Computed values

compound  case  theory  activation entropy ΔS‡ at 298 K and 1 bar (triplet pathway, relative to isolated reactants) [J/(mol K)]  ΔE_ZPE (triplet TS minus separated reactants) [kJ/mol]
gas-phase Ir(Me-amd)(CO)₂ + O -> Ir(CH₃NC(CH₃)NCH₂)(CO)₂ + OH  Me-amd: N,N'-dimethylacetamidinate  ωB97X-D3(BJ)  -148.9  -7.7